trigonal Al<sub>3</sub>Ni<sub>2</sub> (#164), 0.2 at% Ni above stoichiometry by r2SCAN + dilute-defect thermodynamics (remark: this method missed its lab check on diffusion in compounds) → effective activation energy at 300 °C of diffusion by the Al vacancy, formation plus migration (in the basal plane) 3.36 eV, effective activation energy at 300 °C of diffusion by the Ni vacancy, formation plus migration (in the basal plane) 3.97 eV, effective activation energy at 300 °C of diffusion by the Ni interstitial, formation plus migration (in the basal plane) 2.67 eV
tetragonal Al<sub>2</sub>Cu (#140), 0.2 at% Al above stoichiometry by PBEsol + dilute-defect thermodynamics (remark: the same calculation in r2SCAN missed its lab check on diffusion in compounds) → effective activation energy at 300 °C of diffusion by the Al vacancy, formation plus migration (in the basal plane) 2.13 eV, effective activation energy at 300 °C of diffusion by the Cu vacancy, formation plus migration (in the basal plane) 1.80 eV, effective activation energy at 300 °C of diffusion by the Al antisite-vacancy pair, formation plus migration (in the basal plane) 1.84 eV, effective activation energy at 300 °C of diffusion by the Al interstitial, formation plus migration (in the basal plane) 2.14 eV, effective activation energy at 300 °C of diffusion by the Cu interstitial, formation plus migration (in the basal plane) 2.91 eV